DFT results

Task: estimate the r2SCAN meta-GGA result for CaIrTeO6 (P-31c).
Answer: electrons per atom (filled shells, O 2p) 5.0 and band centre from the valence band top (filled shells, O 2p) -4.16 eV

Q: What does r²SCAN+rVV10 give for silicon monoselenide (Imma)?
A: The hole density of states mass is 0.80 m_e, the effective density of valence states at 300 K is 1.8e+19 per cm³ and the distance to the next valence band is 2.16 eV.

Task: estimate the r2SCAN meta-GGA result for UCu2Na2S4 (C2/m).
Answer: sizes of spin moments (with spin-orbit coupling, U) 1.78 μB

Task: estimate the r²SCAN+U result for ludwigite-type Ni2AlO5B.
Answer: electron density of states mass 11 m_e, effective density of conduction states at 300 K 9.6e+20 per cm³, distance to the next conduction band of its spin 0.19 eV, hole mass 3.3 m_e, hole density of states mass 8.7 m_e and effective density of valence states at 300 K 6.4e+20 per cm³

Q: What does r2SCAN meta-GGA give for CoInSn (F-43m)?
A: The unscreened plasma energy of free electrons is 3.85 eV, the lowest plasmon is 13.71 eV, the plasmonic quality −ε1/ε2 at 633 nm is 0.08, the sunlight absorbed by an opaque piece is 39 %, the daylight through a 10 nm film is 24 % and the mean interband ε2 from 800 to 2500 nm is 37.

Task: estimate the r2SCAN meta-GGA result for CoSc2As (Amm2).
Answer: quadrupole coupling size (As) 38.1 MHz and highest NQR line (As) 19.5 MHz

Task: estimate the r2SCAN meta-GGA result for Al2Ga2Y (I4/mmm).
Answer: volume 19 Å³/atom

Q: What does r²SCAN+rVV10 give for C10H10O6 (C2/c)?
A: The mean Bader charge (C) is 0.52 e, the mean Bader charge (H) is 0.20 e and the mean Bader charge (O) is -1.20 e.

Task: estimate the r²SCAN+rVV10 result for ordered Ba0.8Sr0.2S (Immm).
Answer: elastic constant (C44) 19.8 GPa, elastic constant (C55) 45.6 GPa and elastic constant (C66) 19.7 GPa

Q: What does r2SCAN meta-GGA give for AgPdI3O9 (P-1)?
A: The energy above hull is 6 meV/atom, the cohesive energy is 2.90 eV/atom, the density is 5.56 g/cm³ and the formation energy with spin-orbit coupling is -0.292 eV/atom.

Task: estimate the r2SCAN meta-GGA result for CoCaN3 (C2/m).
Answer: gap slope with pressure -28.2 meV/GPa, calculated gap slope with log volume 1.56 eV, calculated least direct gap slope with log volume 1.68 eV, log moment slope with log volume 0.94 and hydrostatic bulk modulus 55.1 GPa

Q: What does r²SCAN+rVV10 give for cesium tetrathiotungstate (Pnma)?
A: The energy of formation is -1.2 eV/atom.